Simulation summary

[SCAN0] SiSe2 (P-3m1): theoretical bandgap energy = 2.05 eV; vs experimental value: SiSe2 (phase not stated): band gap = 2.4 eV
[LMBJ] alpha-magnesium sesquicarbide, under biaxial strain of +2% in the (001) plane: theoretical bandgap energy = 2.21 eV
[hybrid DFT (HSE06)] Pb3SiO5 (I4/mcm), on the lattice of Ba3SiO5: theoretical bandgap energy = 2.73 eV
[hybrid DFT (HSE06)] Sr6TaO8 (Fm-3m), (001)-plane biaxial strain: -3%, cell clamped out of plane: theoretical bandgap energy = 0.00 eV
[hybrid DFT (HSE06)] PbGeSi4N8 (I-4), +3% shear, axes [100] and [001]: theoretical bandgap energy = 3.31 eV
[hybrid DFT (HSE06)] cubic sodium niobate, at 4 GPa: theoretical bandgap energy = 3.06 eV; vs experimental value: NaNbO3 (cubic perovskite, Pm-3m) at ambient pressure: band gap = 3.29 eV
[evGW@r2SCAN] Ga2BN3 (Imm2): theoretical bandgap energy = 4.40 eV
[DFT (r2SCAN)] Ti5Se4 (I4/m), at 5 GPa: theoretical bandgap energy = 0.00 eV